Computed values

wurtzite ZnO (P63mc), Mn on Zn's site, charge +1, spin 2, about Cs symmetry, nucleus: Zn with 4 O at 1.95 to 2.02 Å, 3.26 Å from the atom with the most spin, mean of 2 alike | PBEsol on HSE06 geometries | CQ(⁶⁷Zn) 10.1 MHz | spin density integrated over the atom's Voronoi cell 0.009 electrons
ZnGaInO4 (P2/m), (Ga_Zn + Zn_Ga) complex, Ga and Zn ordered in rows, charge +1, spin 1/2, about C1 symmetry, nucleus: Zn with 4 O at 1.95 to 2.04 Å, 2.04 Å from the atom with the most spin | PBEsol on HSE06 geometries | CQ(⁶⁷Zn) 10.7 MHz | spin density integrated over the atom's Voronoi cell 0.013 electrons